## perovskite BaZrO3 with 2 interstitial H and 1 Ba vacancy in 8 formula units, lowest arrangement found, stress-free, space group Pmm2, pseudocubic axes a ≤ b ≤ c
PBEsol on r2SCAN+rVV10 geometries results
remark: not checked against measurements
avg. Ba Born effective charge (BEC, aa component): 2.64 e
mean Ba BEC along b: 2.72 e
Born effective charge along c averaged over all Ba ions: 2.75 e
avg. Zr Born effective charge (BEC, aa component): 6.19 e
mean Zr BEC along b: 6.16 e
Born effective charge along c averaged over all Zr ions: 5.55 e